Simulation summary

Compound & Case & Method & Remark & Computed E$_{gap}$(Γ) for a sheet supercell of 96 atoms [eV] \\
\hline
one F atom on free-standing monolayer h-BN with a 21.8° tilt boundary of pentagons and heptagons, with N-N bonds & the relaxed defect's two sides differ, and one is called the upper, where it lands from above & HSE06-D3(BJ) on r²SCAN+rVV10 geometries & the gap may be that of the cell's other boundary & 1.65 \\